Calculated properties

Crystal, Space group, System, Theory, Remark, Direction-averaged hole mass mh (harmonic mean) [m_0]
hexagonal CuCNO, P6_3mc, -, r2SCAN meta-GGA, doubtful, 2.135
rhombohedral Ba2LaTaO6, R-3, -0.75% uniaxial strain along [1-100], HSE06 hybrid DFT, doubtful, 1.627
O1-NiO2, P-3m1, -3% uniaxial strain along [0001], HSE06+D3, doubtful: two programs disagree under rVV10, 1.878
y-yttrium disilicate, -, -0.5% biaxial strain in the (010) plane, DFT (PBEsol), doubtful, 4.081
monoclinic In2HfBr2I4, C2/m, "+3% biaxial strain in the (100) plane, other dimensions held", HSE06 hybrid DFT, doubtful, 1.103
tetragonal Ca4SbAsBr2, I-4m2, -, DFT-LDA, -, 0.400
monoclinic PbGe2F6, C2/m, -, r2SCAN meta-GGA, -, 1.402
rhombohedral Ge3AsO4F3, R3, -, r²SCAN+rVV10, doubtful, 2.033
orthorhombic CS2 (carbon disulfide), Pbcn, at 2 GPa, EV93, doubtful, 0.959
Cd3ZnSe2Te2, R3m, -, HLE17, -, 0.380
cubic KCaHgSb, P-43m, on the lattice of KBaHgSb, DFT (PBEsol), doubtful, 0.476
trigonal BaBe2ZnB2O6F2, P-3, at 4 GPa, r2SCAN meta-GGA, doubtful, 2.173